rhombohedral Ba3NaO6Ta (R-3c), W-for-Ta substitution / r2SCAN with HSE06 band edges / (+1/0) thermodynamic transition level above the valence band edge: 3.96 eV / (+1/0) thermodynamic transition level below the conduction band edge: 0.96 eV / (0/-1) thermodynamic transition level above the valence band edge: 4.38 eV / (0/-1) thermodynamic transition level below the conduction band edge: 0.55 eV / (-1/-2) thermodynamic transition level above the valence band edge: 4.79 eV / (-1/-2) thermodynamic transition level below the conduction band edge: 0.13 eV
hexagonal O26Si4Sr3Ta6 (P-62m), Ta vacancy / DD-RSH-CAM / (+3/+2) thermodynamic transition level above the valence band edge: 1.96 eV
monoclinic B2S4Sr (P21/c), B self-interstitial / DD-RSH-CAM / (+3/+1) thermodynamic transition level above the valence band edge: 1.16 eV / (+3/+1) thermodynamic transition level below the conduction band edge: 3.33 eV / (-1/-2) thermodynamic transition level above the valence band edge: 4.06 eV / (-1/-2) thermodynamic transition level below the conduction band edge: 0.43 eV / (-2/-3) thermodynamic transition level above the valence band edge: 4.49 eV / (-2/-3) thermodynamic transition level below the conduction band edge: 0.00 eV
Cu3VTe3S (R3m), Mg on Cu's site / r2SCAN with HSE06 band edges (remark: further charges may be stable) / (0/-1) thermodynamic transition level above the valence band edge: 0.65 eV / (0/-1) thermodynamic transition level below the conduction band edge: 0.40 eV
rhombohedral AgBiSe2 (R-3m), Se vacancy / DD-RSH-CAM (remark: further charges may be stable) / (+2/0) thermodynamic transition level above the valence band edge: 0.43 eV / (+2/0) thermodynamic transition level below the conduction band edge: 0.25 eV
Ba4Nb2O9 (P63/m), Ti on Nb's site / r2SCAN with HSE06 band edges / (0/-1) thermodynamic transition level above the valence band edge: 1.42 eV / (0/-1) thermodynamic transition level below the conduction band edge: 3.74 eV
tetragonal As4BeSn2Zn (I-4), Sb-for-Sn substitution, crystallographic site 2d, (x, y, z) = (0, 0.5, 0.75) / HSE / (+1/0) thermodynamic transition level above the valence band edge: 1.02 eV / (+1/0) thermodynamic transition level below the conduction band edge: 0.13 eV
YSc3Se6 (P21/m), Mn on Sc's site, site 2e at 0.71 0.25 0.98 / r2SCAN with HSE06 band edges / (0/-1) thermodynamic transition level above the valence band edge: 0.54 eV / (0/-1) thermodynamic transition level below the conduction band edge: 0.63 eV
chalcopyrite MgSb2Sn, Sn antisite on the Sb site / DD-RSH-CAM / (0/-1) thermodynamic transition level above the valence band edge: 0.43 eV / (0/-1) thermodynamic transition level below the conduction band edge: 0.69 eV
monoclinic BS3Tl3 (P21/m), B antisite on the S site / DD-RSH-CAM / (+3/+1) thermodynamic transition level above the valence band edge: 0.54 eV / (+3/+1) thermodynamic transition level below the conduction band edge: 1.41 eV / (-1/-3) thermodynamic transition level above the valence band edge: 1.88 eV / (-1/-3) thermodynamic transition level below the conduction band edge: 0.07 eV
cubic ordered In0.875Al0.125As (F-43m), In vacancy, site at 0 0 0, multiplicity 4, Wyckoff letter a / HSE / (+3/+1) thermodynamic transition level above the valence band edge: 0.30 eV / (+3/+1) thermodynamic transition level below the conduction band edge: 0.40 eV
argyrodite Cu8Se6Si (Pmn21), Cu antisite on the Si site / HSE (remark: By its imaginary polar vibration the perfect crystal would distort at 0 K, and these numbers are for the undistorted form) / (-1/-2) thermodynamic transition level above the valence band edge: 0.47 eV / (-1/-2) thermodynamic transition level below the conduction band edge: 0.83 eV / (-2/-3) thermodynamic transition level above the valence band edge: 1.06 eV / (-2/-3) thermodynamic transition level below the conduction band edge: 0.23 eV